Computed values

| crystal | functional | remark | Allen-Feldman thermal conductivity at 300 K [W/(m·K)] | thermal diffusivity coefficient at 300 K [mm²/s] |
|---|---|---|---|---|
| Al0.65Si0.35OxNy glass (N/(N+O) = 0.48) | r2SCAN+rVV10 | a learned potential made the glass; this method failed its lab check; its conductivities tend to be low | 1.42 | 0.623 |
| amorphous Si95Al5 oxynitride with 85% N | r2SCAN+rVV10 | a learned potential made the glass; this method failed its lab check; its conductivities tend to be low | 1.36 | 0.666 |